Calculated properties

Compound  System  Method  Remark  Result
amorphous indium-zinc oxide (1:5 In:Zn)  Zn atom (bonded to 5 O; 2.59 Å from the defect) at interstitial H (charge -1; as a hydroxyl; nearest metals Zn at 2.4 Å, Zn at 2.4 Å, Zn at 2.4 Å, Zn at 2.6 Å and Zn at 2.7 Å)  r²SCAN  such values missed their lab check; a learned potential made the glass; metals trap two of the electrons, and in HSE06 such forms are almost never as stable as charge +1; includes a lasting rearrangement of the glass  C_Q (e²qQ/h) of ⁶⁷Zn 17.6 MHz; asymmetry η_Q of the quadrupole coupling tensor 0.05
amorphous Ga-Zn oxide (Ga:Zn = 1:5)  Zn atom (bonded to 4 O; 3.85 Å from the defect) (the higher in coupling of 2 such) at an O vacancy (charge 0; the missing O was bonded to 4 Zn; nearest metals Zn at 1.3 Å, Zn at 1.7 Å, Zn at 1.8 Å, Zn at 2.9 Å and Zn at 3.5 Å)  HSE06 on r2SCAN geometries  such values missed their lab check; a learned potential made the glass  C_Q (e²qQ/h) of ⁶⁷Zn 20.0 MHz
amorphous oxide with a metal composition of In:Ga:Zn = 1:3:6  Zn atom (bonded to 4 O at 1.88 to 2.10 Å), undefected host, quenched structure no. 6  LAK on r2SCAN geometries  such values missed their lab check; a learned potential made the glass  C_Q (e²qQ/h) of ⁶⁷Zn -25.4 MHz
amorphous indium-zinc oxide (1:2 In:Zn)  Zn atom (bonded to 4 O; 3.30 Å from the defect) at interstitial H (charge +1; as a hydroxyl; nearest metals Zn at 2.4 Å, Zn at 2.5 Å, Zn at 2.6 Å, In at 2.7 Å and Zn at 3.0 Å)  HSE06 on r2SCAN geometries  such values missed their lab check; a learned potential made the glass; the sign means little, as η is near 1  C_Q (e²qQ/h) of ⁶⁷Zn -17.9 MHz
amorphous gallium-zinc oxide (1:2 Ga:Zn)  Zn atom (bonded to 4 O; to 5 O without the defect; 2.21 Å from the defect) at an O vacancy (charge 0; the missing O was bonded to 1 Ga and 3 Zn; nearest metals Ga at 1.4 Å, Zn at 1.6 Å, Zn at 2.2 Å, Zn at 2.3 Å and Zn at 3.2 Å)  HSE06 on r2SCAN geometries  such values missed their lab check; a learned potential made the glass  C_Q (e²qQ/h) of ⁶⁷Zn -29.8 MHz
amorphous In-Ga-Zn oxide (In:Ga:Zn = 2:1:2)  Zn atom (neighbours O at 1.91, 1.93 and 2.05 Å; H at 1.70 Å; nearest metal Zn at 2.52 Å; 1.7 Å from the defect) at an O vacancy holding one H (charge +1; as H on metal; the missing O was bonded to 1 In and 3 Zn; nearest metals Zn at 1.9 Å, Zn at 2.3 Å, Zn at 2.5 Å, In at 2.8 Å and Zn at 3.8 Å)  r²SCAN  such values missed their lab check; a learned potential made the glass; the sign means little, as η is near 1  C_Q (e²qQ/h) of ⁶⁷Zn 19.9 MHz; asymmetry η_Q of the quadrupole coupling tensor 0.98
amorphous In-Ga-Zn oxide (In:Ga:Zn = 3:1:2)  Zn atom (neighbours O at 1.91, 1.92, 2.00 and 2.03 Å; nearest metal Ga at 2.77 Å; 3.78 Å from the defect) at interstitial H (charge +1; as a hydroxyl; nearest metals Ga at 2.3 Å, In at 2.7 Å, In at 2.7 Å, In at 2.9 Å and In at 2.9 Å)  HSE06 on r2SCAN geometries  such values missed their lab check; a learned potential made the glass; includes a lasting rearrangement of the glass; the sign means little, as η is near 1  C_Q (e²qQ/h) of ⁶⁷Zn -23.7 MHz; asymmetry η_Q of the quadrupole coupling tensor 0.95
amorphous gallium-zinc oxide (1:1 Ga:Zn)  Zn atom (bonded to 4 O at 1.89 to 2.21 Å), undefected host, quenched structure no. 4  LAK on r2SCAN geometries  such values missed their lab check; a learned potential made the glass  C_Q (e²qQ/h) of ⁶⁷Zn -34.6 MHz
amorphous indium-zinc oxide (1:3 In:Zn)  Zn atom (bonded to 4 O; 3.75 Å from the defect) at interstitial H (charge -1; as H on metal; nearest metals Zn at 1.6 Å, Zn at 1.7 Å, Zn at 2.8 Å, Zn at 3.1 Å and Zn at 3.2 Å)  HSE06 on r2SCAN geometries  such values missed their lab check; a learned potential made the glass; usually not the lowest form at this charge; includes a lasting rearrangement of the glass  C_Q (e²qQ/h) of ⁶⁷Zn 21.1 MHz
amorphous gallium-zinc oxide (5:1 Ga:Zn)  Zn atom (bonded to 5 O; 2.37 Å from the defect) at interstitial H (charge +1; as a hydroxyl; nearest metals Ga at 2.3 Å, Zn at 2.4 Å, Zn at 2.8 Å, Ga at 3.0 Å and Ga at 3.3 Å)  LAK on r2SCAN geometries  such values missed their lab check; a learned potential made the glass  C_Q (e²qQ/h) of ⁶⁷Zn -6.9 MHz
amorphous oxide with a metal composition of In:Ga:Zn = 1:4:1  Zn atom (bonded to 4 O and 1 H; to 4 O without the defect; 1.86 Å from the defect) at interstitial H (charge -1; as H on metal; nearest metals Ga at 1.7 Å, Zn at 1.9 Å, Zn at 2.6 Å, Ga at 3.1 Å and Ga at 3.3 Å)  LAK on r2SCAN geometries  such values missed their lab check; a learned potential made the glass; usually not the lowest form at this charge  C_Q (e²qQ/h) of ⁶⁷Zn -21.1 MHz
amorphous oxide with a metal composition of In:Ga:Zn = 5:1:6  Zn atom (neighbours O at 1.94, 2.00 and 2.01 Å; H at 1.66 Å; nearest metal Zn at 2.95 Å; 1.66 Å from the defect) at interstitial H (charge -1; as H on metal; nearest metals Zn at 1.7 Å, Zn at 1.8 Å, Zn at 2.9 Å, Zn at 2.9 Å and In at 3.1 Å)  LAK on r2SCAN geometries  such values missed their lab check; a learned potential made the glass; usually not the lowest form at this charge  C_Q (e²qQ/h) of ⁶⁷Zn 9.9 MHz; asymmetry η_Q of the quadrupole coupling tensor 0.42
amorphous indium-zinc oxide (2:1 In:Zn)  Zn atom (bonded to 4 O at 1.92 to 2.10 Å), undefected host, quenched structure no. 5  LAK on r2SCAN geometries  such values missed their lab check; a learned potential made the glass  C_Q (e²qQ/h) of ⁶⁷Zn 22.8 MHz
amorphous oxide with a metal composition of In:Ga:Zn = 3:2:1  Zn atom (bonded to 5 O at 1.92 to 2.32 Å), undefected host, quenched structure no. 4  LAK on r2SCAN geometries  such values missed their lab check; a learned potential made the glass  C_Q (e²qQ/h) of ⁶⁷Zn -11.5 MHz
low-density amorphous structure of InGaZnO4 at 4.75 grams per cubic centimetre  Zn atom (bonded to 4 O; 3.18 Å from the defect) at an O vacancy (charge +2; the missing O was bonded to 1 In and 3 Zn; nearest metals Zn at 2.0 Å, Zn at 2.5 Å, In at 2.5 Å, Zn at 2.9 Å and Zn at 3.2 Å)  HSE06 on r2SCAN geometries  such values missed their lab check; a learned potential made the glass  C_Q (e²qQ/h) of ⁶⁷Zn 38.2 MHz
amorphous oxide with a metal composition of In:Ga:Zn = 4:1:1  Zn atom (bonded to 3 O at 1.88 to 1.98 Å), undefected host, quenched structure no. 7  r2SCAN with semicore states  such values missed their lab check; a learned potential made the glass  C_Q (e²qQ/h) of ⁶⁷Zn 48.4 MHz
amorphous oxide with a metal composition of In:Ga:Zn = 3:1:1  Zn atom (bonded to 4 O; 3.69 Å from the defect) at an O vacancy holding one H (charge -1; as H on metal; the missing O was bonded to 2 In and 2 Zn; nearest metals Zn at 1.8 Å, Zn at 1.9 Å, In at 2.1 Å, In at 2.6 Å and Zn at 3.7 Å)  LAK on r2SCAN geometries  such values missed their lab check; a learned potential made the glass; it may ionize in a larger cell; metals trap two of the electrons, and in HSE06 such forms are almost never as stable as charge +1  C_Q (e²qQ/h) of ⁶⁷Zn -28.8 MHz
amorphous oxide with a metal composition of In:Ga:Zn = 1:3:2  Zn atom (bonded to 4 O; 3.38 Å from the defect) at interstitial H (charge +1; as a hydroxyl; nearest metals Ga at 2.3 Å, Ga at 2.4 Å, Zn at 2.5 Å, Zn at 2.9 Å and Ga at 3.1 Å)  HSE06 on r2SCAN geometries  such values missed their lab check; a learned potential made the glass; includes a lasting rearrangement of the glass  C_Q (e²qQ/h) of ⁶⁷Zn -18.8 MHz
amorphous oxide with a metal composition of In:Ga:Zn = 1:1:2  Zn atom (bonded to 5 O; 2.81 Å from the defect) at interstitial H (charge +1; as a hydroxyl; nearest metals Zn at 2.4 Å, Zn at 2.6 Å, Zn at 2.8 Å, Ga at 2.9 Å and In at 3.0 Å)  HSE06 on r2SCAN geometries  such values missed their lab check; a learned potential made the glass; includes a lasting rearrangement of the glass  C_Q (e²qQ/h) of ⁶⁷Zn 27.7 MHz
amorphous oxide with a metal composition of In:Ga:Zn = 1:1:4  Zn atom (bonded to 4 O at 1.96 to 2.10 Å), undefected host, quenched structure no. 5  LAK on r2SCAN geometries  such values missed their lab check; a learned potential made the glass  C_Q (e²qQ/h) of ⁶⁷Zn 23.6 MHz
amorphous indium-zinc oxide (1:1 In:Zn)  Zn atom (bonded to 4 O; 2.85 Å from the defect) at an O vacancy with one H 2.3 Å away (charge -1; as H on metal; the missing O was bonded to 1 In and 3 Zn; the metals nearest to the vacant site are In at 1.9 Å, Zn at 2.0 Å, Zn at 2.2 Å, Zn at 2.2 Å and In at 3.0 Å)  HSE06 on r2SCAN geometries  such values missed their lab check; a learned potential made the glass; it may ionize in a larger cell; metals trap two of the electrons, and in HSE06 such forms are almost never as stable as charge +1  C_Q (e²qQ/h) of ⁶⁷Zn 18.4 MHz
amorphous In-Ga-Zn oxide (In:Ga:Zn = 2:1:3)  Zn atom (bonded to 4 O at 1.91 to 1.97 Å), defect-free, quenched sample 4  r2SCAN with semicore states  such values missed their lab check; a learned potential made the glass  C_Q (e²qQ/h) of ⁶⁷Zn -20.4 MHz
amorphous oxide with a metal composition of In:Ga:Zn = 2:3:1  Zn atom (bonded to 5 O at 1.96 to 2.47 Å), undefected host, quenched structure no. 8  r2SCAN with semicore states  such values missed their lab check; a learned potential made the glass  C_Q (e²qQ/h) of ⁶⁷Zn -7.2 MHz
amorphous gallium-zinc oxide (2:1 Ga:Zn)  Zn atom (bonded to 6 O at 1.96 to 2.47 Å), undefected host, quenched structure no. 5  LAK on r2SCAN geometries  such values missed their lab check; a learned potential made the glass  C_Q (e²qQ/h) of ⁶⁷Zn -23.2 MHz